DFT results

PBE0-D3(BJ) on a saddle from the learned potential OrbMol-v2 run on exchange reaction MoOF4(g) + BH3(g) → MoH(O)F3(g) + BH2F(g) (remark: not checked against measurements; DFT didn't confirm this saddle) finished: relative electronic energy of the singlet TS for step 2 of 2 (separated reactants taken as zero) = -53.4 kJ/mol
r2SCAN-D4 on a saddle from the learned potential OrbMol-v2 run on gas-phase ligand exchange Ru(dmpd)2 + AlH3 → RuH(dmpd) + AlH2(dmpd), dmpd: 2,4-dimethylpentadienyl (remark: not checked against measurements; DFT didn't confirm this saddle) finished: relative electronic energy of the singlet TS for step 2 of 2 (separated reactants taken as zero) = -80.7 kJ/mol